Y$_{5}$Al$_{3}$C$_{4}$ (yttrium aluminum carbide) in P4/mbm, No. 127 / r²SCAN / mean ε2 over 800–2500 nm (interband only, no Drude term) 12